DFT results

Crystal  Symmetry  Method  Remark  Excess enthalpy over a mechanical mixture of R3 MgHgSi2O6 and R3 MgHgSi2S6 [meV per atom]
HgMgOS5Si2  P1  r2SCAN+D3(BJ)  doubtful: it includes the strain energy of another functional's geometry  92.67